Relaxed structures from a DFT study of interstitial C near the interface of amorphous Al2O3 on amorphous InGaZnO4

They can include metastable forms and reference structures, such as a clean host or a free molecule. Learned potentials proposed many of the starting structures, and made any amorphous part.

A periodic cell (Al52CGa20In20O158Zn20, charge +2), relaxed in r2SCAN:
271
Lattice="11 0 0 0 11 0 0 0 25.6374" pbc="T T T"
O 7.547 9.46 0.246
O 0.273 9.908 0.222
Ga 8.296 3.715 0.301
In 2.565 3.952 0.488
Zn 6.956 0.243 0.722
Zn 3.558 0.551 0.706
O 5.686 7.172 0.674
In 9.397 9.092 1.041
Ga 5.692 5.289 1.064
O 8.95 5.305 1.068
In 10.922 6.134 1.145
In 3.567 7.491 1.117
O 5.843 3.236 1.17
O 1.385 7.712 1.165
O 3.838 5.363 1.363
O 9.1 2.653 1.616
Zn 0.006 2.913 1.642
O 0.411 0.975 1.733
O 3.113 2.208 1.684
O 3.298 9.886 1.704
Zn 1.428 9.649 1.823
O 0.917 4.521 2.18
O 5.801 0.31 2.409
O 8.733 10.636 2.421
O 9.618 7.537 2.53
Ga 5.742 2.149 2.571
O 6.397 5.589 2.859
Zn 8.427 5.814 2.906
Ga 10.307 0.345 3.035
O 4.288 7.733 3.118
Ga 2.847 2.076 3.467
Zn 8.839 2.937 3.492
O 0.332 9.754 3.461
In 4.223 9.926 3.561
O 7.124 2.179 3.816
O 1.055 6.757 3.79
O 4.592 2.75 3.921
Zn 4.97 4.759 3.939
Ga 1.331 4.917 3.976
Ga 10.694 7.991 3.958
In 7.33 10.959 4.103
O 9.374 4.604 4.245
O 1.573 3.055 4.28
Zn 2.882 7.158 4.327
In 6.039 7.38 4.283
O 2.912 0.5 4.442
O 10.055 1.498 4.449
O 3.203 5.219 4.595
O 5.964 9.452 4.56
O 7.923 6.969 5.011
Zn 1.462 10.16 5.011
O 2.927 8.922 5.124
O 8.715 10.071 5.422
Ga 5.856 2.542 5.456
O 6.217 4.369 5.521
Zn 0.158 2.933 5.594
O 10.658 8.193 5.763
In 8.317 5.075 5.946
O 6.719 1.01 5.957
O 0.876 4.921 5.968
O 5.024 6.919 6.115
In 9.689 0.567 6.41
In 2.835 4.145 6.435
Zn 2.956 0.992 6.5
O 4.292 2.472 6.593
In 8.661 8.29 6.573
Zn 0.334 6.606 6.702
O 0.694 10.795 6.662
In 3.907 8.437 6.914
O 1.642 2.438 7.014
O 9.803 2.637 7.015
Zn 5.695 5.488 7.315
O 4.174 10.586 7.28
O 9.44 6.384 7.37
O 1.776 7.803 7.568
In 6.424 10.919 7.657
O 7.491 4.483 7.799
O 7.052 8.903 7.786
Ga 0.787 9.38 7.826
O 4.069 4.606 8.08
O 8.485 0.49 8.168
In 8.152 2.628 8.527
Ga 4.507 2.777 8.515
O 6.153 1.933 8.643
In 0.325 2.907 8.595
O 10.111 9.169 8.621
Zn 8.614 5.583 8.987
O 4.207 8.513 9.024
O 5.978 6.251 9.198
O 1.981 9.907 9.245
Ga 3.908 10.446 9.162
O 3.45 1.349 9.425
Zn 2.345 7.868 9.544
O 9.624 3.892 9.587
In 6.3 8.275 9.634
O 10.921 1.229 9.745
O 1.856 3.694 9.764
O 5.741 10.486 9.8
In 9.337 10.977 10.03
Ga 10 7.994 10.074
Zn 1.593 0.479 10.201
Ga 4.763 5.336 10.205
O 0.559 7.079 10.187
O 8.371 7.121 10.198
O 4.694 3.49 10.367
Zn 6.171 1.357 10.572
O 8.121 1.644 10.612
O 3.222 6.442 10.626
In 1.37 5.342 10.897
Ga 3.071 2.741 10.967
O 9.841 9.396 11.336
In 9.418 3.02 11.596
O 2.095 1.383 11.783
O 5.423 5.984 11.929
Zn 7.505 6.349 11.856
Ga 4.222 7.544 11.932
O 5.861 8.554 11.933
O 3.278 9.292 11.851
O 0.138 4.166 12.122
O 5.152 1.219 12.195
O 8.054 4.529 12.236
O 2.817 4.118 12.329
Zn 4.918 10.329 12.351
O 10.067 1.302 12.77
Ga 0.874 1.076 13.122
Ga 9.806 8.773 13.095
O 8.228 7.723 13.168
Al 1.392 3.897 13.341
Zn 4.168 5.13 13.374
O 0.517 7.959 13.423
Ga 2.208 8.955 13.352
O 3.315 7.232 13.5
Ga 5.771 2.003 13.705
O 5.554 3.828 13.769
Al 7.295 4.132 13.765
Ga 6.652 8.469 13.768
O 7.638 2.36 13.939
C 9.984 5.161 13.882
O 1.328 10.541 13.94
O 6.195 10.228 14.049
O 1.154 2.477 14.245
O 1.403 5.257 14.376
O 9.685 4.215 14.462
O 9.489 9.876 14.514
In 9.122 1.007 14.714
Al 0.663 6.806 14.81
O 7.352 5.492 14.932
O 3.104 9.218 15.045
O 5.7 7.61 15.203
O 5.205 1.444 15.386
O 4.073 5.689 15.372
Al 3.654 7.517 15.383
O 10.132 7.125 15.649
Al 1.889 10.341 15.714
Al 6.092 10.927 15.679
O 2.956 3.382 15.864
Al 5.765 5.663 15.852
Al 2.349 5.073 16.038
O 1.974 6.957 15.975
Al 9.783 8.91 16.008
O 10.387 1.934 16.128
Al 1.278 2.486 16.085
Al 8.489 6.437 16.102
O 7.76 0.227 16.201
O 2.104 0.946 16.316
O 8.124 8.246 16.286
O 0.386 9.593 16.419
Al 4.474 2.743 16.457
O 0.563 4.149 16.598
O 5.712 4.046 16.737
O 5.464 9.75 16.797
Al 9.833 3.447 16.912
Al 6.459 8.228 16.925
O 8.847 4.967 17.049
O 8.044 2.659 17.255
O 6.725 6.373 17.277
O 4.05 7.647 17.321
Al 7.256 4.16 17.61
O 2.659 10.084 17.657
Al 7.883 1.016 17.798
O 2.574 5.175 17.833
O 4.217 1.871 17.948
Al 4.161 9.3 17.895
Al 0.909 9.492 18.142
Al 2.548 0.973 18.185
O 1.414 2.427 18.174
Al 2.739 6.844 18.287
Al 1.148 4.262 18.491
O 1.355 7.867 18.613
O 10.159 8.987 18.639
O 6.447 0.454 18.659
O 10.136 3.335 18.686
O 6.737 8.454 18.699
O 9.336 0.695 18.754
O 0.839 0.102 18.948
O 0.047 5.622 18.892
Al 10.866 1.715 18.955
Al 7.184 6.732 19.124
O 7.436 4.66 19.298
Al 9.412 4.938 19.335
O 8.912 6.723 19.303
Al 10.678 7.323 19.297
Al 5.07 1.437 19.492
O 4.539 9.295 19.654
Al 9.475 10.201 19.717
Al 6.367 9.902 19.826
O 3.315 0.781 19.907
O 3.454 6.707 19.924
O 1.871 4.181 20.284
O 5.934 6.326 20.316
O 5.952 2.74 20.453
O 7.974 10.132 20.545
O 0.434 1.812 20.644
Al 4.828 7.696 20.749
Al 0.976 0.084 20.834
Al 6.112 4.565 20.783
O 5.551 0.292 20.907
O 2.058 9.66 20.89
O 9.734 4.655 21.04
Al 2.929 5.421 21.001
O 0.063 7.382 21.03
Al 3.748 10.38 21.004
O 10.417 10.305 21.161
Al 1.344 2.997 21.489
O 6.202 8.708 21.458
O 4.356 4.531 21.623
Al 6.565 1.605 21.828
Al 1.643 8.085 21.788
Al 0.055 5.719 21.878
O 3.626 8.206 22.023
O 1.844 6.231 22.14
Al 7.571 9.563 22.173
O 8.226 2.292 22.261
O 7.149 4.818 22.299
Al 8.804 4.118 22.437
O 2.702 2.392 22.506
O 1.023 0.317 22.64
O 0.513 3.981 22.656
O 3.872 10.882 22.804
Al 4.13 3.343 22.924
Al 10.588 10.159 22.944
O 6.984 0.065 23.04
O 9.034 9.028 23.045
O 5.593 2.363 23.142
O 9.812 5.878 23.186
O 0.732 8.738 23.299
Al 2.484 0.812 23.352
O 5.001 6.396 23.633
Al 6.56 5.731 23.71
Al 4.142 7.878 23.655
Al 9.277 7.412 23.803
Al 5.352 10.799 23.787
Al 8.672 1.657 23.876
O 9.979 0.499 24.218
O 9.309 3.487 24.194
O 7.568 7.123 24.213
Al 0.086 3.956 24.328
O 5.366 9.088 24.26
O 4.049 3.46 24.695
O 2.843 8.054 24.812
O 2.162 0.555 25.021
Al 5.709 2.634 25.024
Al 1.048 8.36 25.035
O 6.689 4.573 25.085
O 7.497 1.933 25.204
O 0.999 5.165 25.213
Al 6.554 8.191 25.216
O 5.206 0.791 25.271
O 0.586 2.596 25.349
O 10.249 7.65 25.276
Al 0.439 0.755 25.497

A periodic cell (Al52CGa20In20O158Zn20, charge +2), relaxed in r2SCAN:
271
Lattice="11 0 0 0 11 0 0 0 25.6374" pbc="T T T"
O 7.586 9.483 0.244
Ga 8.322 3.757 0.316
O 0.299 9.925 0.263
In 2.6 3.953 0.512
Zn 6.971 0.259 0.693
Zn 3.571 0.543 0.697
O 5.722 7.186 0.675
Ga 5.718 5.303 1.088
O 8.994 5.336 1.096
In 3.602 7.513 1.098
In 9.429 9.098 1.054
O 5.878 3.239 1.188
In 10.971 6.15 1.171
O 1.416 7.726 1.165
O 3.864 5.384 1.358
O 9.116 2.668 1.609
Zn 0.018 2.912 1.646
O 3.365 9.833 1.644
O 3.129 2.204 1.671
O 0.45 0.989 1.757
Zn 1.488 9.652 1.849
O 0.96 4.489 2.199
O 5.857 0.298 2.387
O 9.663 7.562 2.549
O 8.812 10.625 2.457
Ga 5.811 2.133 2.583
O 6.423 5.567 2.884
Zn 8.473 5.835 2.939
Ga 10.384 0.327 3.077
O 4.322 7.708 3.114
Ga 2.876 2.026 3.46
Zn 8.872 2.903 3.495
O 0.42 9.756 3.506
In 4.294 9.893 3.527
O 7.176 2.13 3.842
O 1.052 6.729 3.765
O 4.623 2.714 3.915
Zn 5.004 4.717 3.966
Ga 1.365 4.885 3.983
Ga 10.746 8.017 3.979
In 7.383 10.928 4.106
O 9.401 4.57 4.244
O 2.966 0.398 4.272
Zn 2.874 7.147 4.257
In 6.055 7.33 4.307
O 1.68 3.028 4.378
O 10.134 1.496 4.481
O 6.042 9.394 4.505
O 3.24 5.224 4.606
O 7.966 6.925 4.993
Zn 1.613 10.192 5.035
O 2.974 8.839 5.155
O 8.782 10.068 5.441
Ga 5.782 2.453 5.482
Zn 0.171 2.955 5.649
O 6.207 4.267 5.561
O 10.708 8.201 5.795
O 6.618 0.91 5.936
O 0.887 4.904 5.923
In 8.32 5.019 5.929
O 5.143 6.827 6.191
In 9.783 0.554 6.429
In 2.835 4.081 6.396
O 4.206 2.402 6.618
In 8.692 8.26 6.563
Zn 0.341 6.56 6.675
O 0.836 10.777 6.731
In 3.896 8.266 6.944
Zn 2.804 0.921 7.017
O 9.8 2.625 7.046
O 1.576 2.526 7.167
O 9.471 6.33 7.314
O 4.196 10.371 7.302
Zn 5.752 5.357 7.36
O 1.763 7.685 7.597
In 6.375 10.84 7.65
O 7.534 4.475 7.806
O 7.081 8.848 7.784
Ga 0.792 9.288 7.838
O 8.468 0.43 8.104
O 4.038 4.572 8.13
In 8.142 2.571 8.48
Ga 4.421 2.66 8.549
O 6.123 1.905 8.623
O 10.13 9.051 8.665
In 0.298 2.995 8.761
Zn 8.803 5.537 8.956
O 3.337 1.126 9.071
O 4.256 8.279 9.072
Ga 3.89 10.183 9.191
O 1.963 9.727 9.312
O 5.994 6.016 9.396
O 10.986 1.141 9.648
Zn 2.099 7.635 9.567
In 6.382 8.13 9.594
O 9.522 3.813 9.657
O 5.682 10.427 9.849
In 9.409 10.879 9.911
O 1.721 3.842 10.023
Ga 4.417 5.233 10.043
Zn 1.7 0.496 10.092
O 8.325 7.068 10.163
Ga 9.98 7.93 10.241
O 0.39 6.81 10.316
O 4.531 3.368 10.359
Zn 6.156 1.348 10.517
O 8.117 1.479 10.538
O 3.044 6.403 10.691
Ga 2.936 2.979 11.23
Zn 7.052 5.636 11.191
O 9.909 9.436 11.358
In 1.112 5.219 11.531
O 2.283 1.346 11.708
In 9.172 2.806 11.688
Ga 4.227 7.475 11.713
O 3.413 9.344 11.722
O 5.22 5.79 11.85
O 5.937 8.411 11.773
Zn 5.142 10.332 12.054
O 5.273 1.239 12.189
O 0.006 3.378 12.325
O 8.118 4.537 12.285
O 2.779 4.224 12.563
O 10.229 0.793 12.772
Ga 0.956 1.493 12.938
O 8.87 7.358 12.93
Ga 10.659 9.896 13.058
O 0.831 8.324 13.291
Ga 2.514 9.224 13.322
Zn 4.364 4.857 13.413
C 7.899 7.663 13.405
O 0.369 5.603 13.465
O 7.858 2.159 13.649
O 4.056 7.628 13.56
Ga 5.977 2.012 13.662
Ga 5.898 8.327 13.781
O 1.393 10.733 13.837
O 5.928 3.825 13.944
Al 7.76 4.11 13.989
O 6.019 10.122 14.034
Al 0.064 3.987 14.128
O 1.02 2.508 14.382
Al 0.608 6.988 14.455
O 9.518 9.902 14.504
In 9.267 1.056 14.835
O 9.401 3.804 14.82
O 7.471 5.648 14.99
O 3.07 9.231 15.119
O 5.342 1.464 15.348
O 4.16 5.661 15.336
O 2.011 6.712 15.434
Al 3.678 7.489 15.42
O 10.198 7.204 15.479
O 5.709 7.58 15.482
Al 6.109 10.886 15.641
Al 1.889 10.416 15.687
O 3.087 3.387 15.849
Al 5.847 5.704 15.899
Al 9.838 8.93 15.938
O 0.665 4.286 15.993
Al 2.46 5.04 16.035
Al 1.425 2.517 16.11
Al 8.661 6.465 16.101
O 7.771 0.266 16.186
O 2.239 0.977 16.298
O 10.516 1.867 16.432
Al 4.613 2.748 16.426
O 8.247 8.232 16.385
O 0.422 9.639 16.387
Al 9.786 3.54 16.672
O 5.775 4.091 16.78
O 5.516 9.739 16.837
Al 6.587 8.245 17.002
O 8.069 2.762 17.229
O 8.936 5.102 17.189
O 3.855 7.649 17.312
O 6.728 6.364 17.417
Al 7.297 4.281 17.669
O 2.695 10.134 17.687
Al 7.881 1.101 17.77
O 2.465 5.238 17.803
O 4.298 1.905 17.928
Al 4.162 9.289 17.881
O 1.532 2.58 18.046
Al 0.941 9.565 18.127
Al 2.627 1.027 18.158
Al 2.704 6.852 18.41
O 10.317 3.495 18.495
O 1.349 7.923 18.571
O 6.483 0.506 18.663
O 9.321 0.791 18.746
Al 10.881 1.781 18.692
Al 1.166 4.298 18.673
O 10.204 9.087 18.671
O 0.876 0.214 18.84
O 6.785 8.492 18.759
O 0.126 5.725 18.943
Al 7.228 6.767 19.194
Al 9.472 5.013 19.273
Al 10.692 7.425 19.335
O 7.502 4.693 19.372
O 8.958 6.798 19.364
Al 5.114 1.488 19.49
O 4.554 9.311 19.648
Al 9.47 10.308 19.708
Al 6.382 9.956 19.834
O 3.336 0.857 19.892
O 3.47 6.711 19.981
O 1.922 4.225 20.352
O 5.957 6.36 20.362
O 0.463 1.925 20.464
O 5.988 2.777 20.47
O 7.985 10.198 20.558
Al 0.984 0.201 20.746
Al 6.162 4.596 20.819
Al 4.861 7.741 20.778
O 5.558 0.328 20.898
O 2.058 9.744 20.858
O 9.798 4.676 20.99
Al 3.757 10.443 20.978
Al 2.97 5.456 21.109
O 0.114 7.46 21.055
O 10.441 10.407 21.127
Al 1.33 2.992 21.502
O 6.221 8.755 21.476
O 4.402 4.561 21.667
Al 6.607 1.634 21.84
Al 1.67 8.169 21.809
Al 0.08 5.767 21.866
O 3.627 8.259 22.025
O 1.852 6.279 22.192
Al 7.599 9.604 22.177
O 8.272 2.329 22.271
O 7.199 4.848 22.322
Al 8.871 4.175 22.421
O 2.724 2.445 22.514
O 1.022 0.481 22.555
O 0.5 3.99 22.664
O 3.878 10.919 22.787
Al 4.166 3.358 22.945
Al 10.622 10.251 22.906
O 6.991 0.093 23.033
O 9.078 9.076 23.021
O 9.805 5.925 23.134
O 5.627 2.381 23.151
Al 2.492 0.853 23.333
O 0.788 8.87 23.303
O 5.04 6.446 23.608
Al 6.594 5.765 23.724
Al 4.161 7.917 23.655
Al 9.299 7.458 23.788
Al 5.359 10.831 23.774
Al 8.724 1.718 23.891
O 10.021 0.535 24.217
O 9.342 3.532 24.215
O 7.596 7.168 24.212
Al 0.127 3.95 24.35
O 5.377 9.124 24.274
O 4.085 3.479 24.71
O 2.851 8.057 24.795
O 2.171 0.536 24.994
Al 5.738 2.646 25.04
Al 1.068 8.405 25.037
O 6.718 4.612 25.109
O 7.524 1.956 25.201
O 1.024 5.163 25.235
Al 6.577 8.223 25.221
O 5.22 0.812 25.265
O 10.293 7.67 25.251
O 0.622 2.592 25.362
Al 0.467 0.759 25.522

A periodic cell (Al52CGa20In20O158Zn20, charge +2), relaxed in r2SCAN:
271
Lattice="11 0 0 0 11 0 0 0 25.6374" pbc="T T T"
O 7.583 9.487 0.22
O 0.291 9.92 0.242
Ga 8.325 3.768 0.314
In 2.598 3.955 0.498
Zn 7.005 0.271 0.71
Zn 3.573 0.546 0.688
O 5.718 7.191 0.673
In 9.419 9.097 1.034
Ga 5.71 5.304 1.076
O 8.992 5.334 1.128
In 3.592 7.514 1.084
O 5.852 3.241 1.172
In 10.966 6.152 1.2
O 1.406 7.728 1.164
O 3.856 5.384 1.353
O 9.108 2.666 1.602
Zn 0.008 2.903 1.63
O 3.335 9.83 1.611
O 0.434 0.978 1.741
O 3.1 2.211 1.659
Zn 1.459 9.66 1.848
O 0.942 4.468 2.213
O 5.811 0.301 2.367
O 8.754 10.662 2.393
O 9.617 7.582 2.547
Ga 5.752 2.139 2.564
O 6.39 5.568 2.875
Ga 10.326 0.34 3.039
Zn 8.445 5.845 2.966
O 4.279 7.712 3.097
Ga 2.814 2.05 3.446
Zn 8.819 2.924 3.475
O 0.356 9.766 3.49
In 4.245 9.9 3.495
O 0.981 6.722 3.731
O 7.127 2.141 3.808
O 4.564 2.727 3.892
Zn 4.929 4.739 3.925
Ga 1.303 4.883 3.997
Ga 10.699 8.029 3.982
In 7.326 10.945 4.067
O 2.913 0.404 4.204
Zn 2.812 7.143 4.214
O 9.354 4.556 4.288
In 6.013 7.343 4.273
O 10.091 1.513 4.445
O 1.639 3.019 4.439
O 5.984 9.413 4.497
O 3.165 5.224 4.583
O 7.914 6.896 4.966
Zn 1.561 10.256 5
O 2.874 8.856 5.085
O 8.752 10.051 5.348
Ga 5.691 2.472 5.467
O 6.116 4.286 5.532
Zn 0.079 2.999 5.669
O 10.631 8.162 5.801
O 6.595 0.963 5.916
O 0.816 4.915 5.93
In 8.234 5 5.957
O 5.033 6.844 6.104
In 9.708 0.559 6.35
In 2.767 4.068 6.386
In 8.616 8.248 6.514
O 4.128 2.362 6.606
Zn 0.216 6.532 6.732
O 0.772 10.798 6.711
In 3.813 8.3 6.856
Zn 2.695 0.959 7.06
O 9.731 2.607 7.053
O 1.481 2.568 7.269
Zn 5.59 5.362 7.296
O 4.066 10.415 7.258
O 9.336 6.301 7.397
O 1.703 7.676 7.574
O 6.953 8.858 7.613
In 6.253 10.844 7.569
O 7.395 4.384 7.786
Ga 0.776 9.281 7.791
O 8.397 0.395 8.014
O 3.943 4.525 8.09
In 8.022 2.497 8.459
Ga 4.357 2.691 8.566
O 10.099 9.024 8.582
O 6.021 1.844 8.683
In 0.166 3.051 8.808
Zn 8.406 5.522 9.033
O 4.101 8.316 8.972
O 3.256 1.156 9.118
O 5.911 6.111 9.181
Ga 3.79 10.223 9.161
O 1.867 9.797 9.301
In 6.226 8.169 9.427
Zn 2.218 7.63 9.53
O 9.312 3.649 9.711
O 5.633 10.314 9.717
In 9.303 10.696 9.759
O 10.783 1.212 9.897
O 8.201 7.278 10.013
Zn 1.575 0.522 10.138
Ga 9.97 7.856 10.12
Ga 4.643 5.277 10.208
O 1.42 3.832 10.305
O 0.491 6.912 10.339
O 4.445 3.42 10.378
Zn 6.064 1.118 10.536
O 8.008 1.161 10.577
O 3.189 6.422 10.727
Ga 2.851 3.01 11.263
O 9.838 9.335 11.278
In 9.485 2.2 11.509
O 2.209 1.368 11.729
In 1.357 5.502 11.662
O 8.885 5.53 11.731
Zn 7.315 6.748 11.83
O 3.425 9.32 11.831
O 5.458 5.897 11.898
Ga 4.271 7.492 11.954
O 5.947 8.436 12.057
O 5.241 1.172 12.241
O 10.171 3.929 12.487
Zn 5.007 10.288 12.47
O 2.861 4.261 12.59
C 9.006 4.627 12.562
O 10.314 0.9 12.879
Ga 9.867 8.983 13.101
Ga 1.126 1.141 13.172
O 8.34 7.854 13.235
Zn 4.467 4.87 13.399
O 0.602 8.229 13.411
Ga 2.362 9.04 13.354
O 3.304 7.274 13.482
Ga 6.055 1.978 13.642
O 0.561 5.552 13.621
O 7.926 2.132 13.685
O 6.055 3.817 13.809
Ga 6.762 8.496 13.886
O 1.678 10.664 14.003
Al 7.86 3.998 14.127
O 6.281 10.238 14.112
O 1.016 2.556 14.279
Al 0.056 4.022 14.326
Al 0.687 6.941 14.652
O 9.579 9.91 14.65
In 9.372 1.021 14.86
O 9.439 3.724 15.033
O 7.54 5.561 15.044
O 3.248 9.169 15.104
O 4.231 5.657 15.319
Al 3.73 7.456 15.328
O 5.806 7.6 15.267
O 5.41 1.491 15.356
O 10.262 7.172 15.643
O 2.052 6.727 15.697
Al 6.217 10.952 15.727
O 3.139 3.376 15.824
Al 2.1 10.356 15.754
Al 5.916 5.708 15.854
Al 1.471 2.507 16.093
O 0.755 4.27 16.051
Al 2.546 5.027 16.089
Al 8.688 6.456 16.122
Al 9.921 8.925 16.107
O 7.868 0.312 16.259
O 2.305 0.984 16.305
Al 4.657 2.745 16.427
O 8.256 8.227 16.385
O 0.57 9.594 16.392
O 10.604 1.851 16.497
O 5.823 4.085 16.737
Al 9.769 3.476 16.811
O 5.585 9.737 16.824
Al 6.59 8.22 16.982
O 8.089 2.765 17.349
O 8.954 5.098 17.263
O 4.018 7.619 17.31
O 6.725 6.376 17.391
Al 7.298 4.3 17.691
O 2.795 10.128 17.655
Al 7.937 1.098 17.847
O 4.36 1.916 17.933
O 2.579 5.189 17.86
Al 4.252 9.266 17.879
O 1.595 2.576 18.062
Al 1.042 9.551 18.117
Al 2.69 1.044 18.159
Al 2.799 6.845 18.374
O 10.367 3.472 18.553
O 1.439 7.919 18.589
O 10.243 9.067 18.563
O 6.515 0.489 18.678
Al 10.956 1.753 18.689
Al 1.217 4.291 18.676
O 6.801 8.485 18.75
O 0.955 0.188 18.836
O 9.391 0.766 18.776
O 0.161 5.721 18.885
Al 7.255 6.773 19.202
Al 9.502 5.034 19.255
Al 10.753 7.409 19.296
O 7.497 4.735 19.384
O 8.995 6.821 19.356
Al 5.159 1.489 19.5
O 4.59 9.317 19.656
Al 9.517 10.253 19.685
Al 6.418 9.942 19.843
O 3.393 0.86 19.886
O 3.506 6.715 19.983
O 1.92 4.233 20.371
O 5.987 6.38 20.383
O 0.509 1.895 20.466
O 6.024 2.785 20.47
O 8.034 10.163 20.547
Al 1.022 0.178 20.746
Al 6.18 4.609 20.826
Al 4.882 7.745 20.785
O 5.604 0.333 20.91
O 2.109 9.742 20.859
O 9.817 4.696 20.975
O 0.157 7.452 21.02
Al 3.8 10.451 20.978
Al 2.989 5.462 21.103
O 10.497 10.341 21.097
Al 1.337 2.989 21.508
O 6.241 8.769 21.485
O 4.419 4.558 21.66
Al 6.632 1.646 21.845
Al 1.701 8.163 21.8
Al 0.102 5.771 21.856
O 3.647 8.247 22.031
O 1.871 6.274 22.198
Al 7.625 9.61 22.178
O 8.296 2.335 22.268
O 7.22 4.849 22.326
Al 8.899 4.186 22.414
O 2.732 2.44 22.512
O 1.035 0.457 22.555
O 0.49 3.979 22.665
O 3.901 10.925 22.783
Al 4.175 3.357 22.937
Al 10.642 10.233 22.894
O 7.021 0.098 23.04
O 9.1 9.073 23.018
O 5.642 2.388 23.148
O 9.823 5.93 23.121
Al 2.504 0.845 23.328
O 0.799 8.849 23.293
O 5.052 6.437 23.616
Al 6.609 5.762 23.724
Al 4.168 7.905 23.66
Al 9.309 7.455 23.786
Al 5.38 10.828 23.776
Al 8.729 1.719 23.891
O 10.029 0.535 24.2
O 9.343 3.543 24.222
O 7.606 7.169 24.208
O 5.377 9.12 24.27
Al 0.125 3.953 24.353
O 4.087 3.481 24.7
O 2.847 8.039 24.787
O 2.173 0.535 24.986
Al 5.739 2.639 25.035
Al 1.066 8.391 25.032
O 6.729 4.62 25.115
O 7.528 1.959 25.199
O 1.015 5.164 25.25
Al 6.576 8.221 25.215
O 5.225 0.813 25.259
O 10.293 7.659 25.252
O 0.622 2.589 25.353
Al 0.467 0.754 25.504
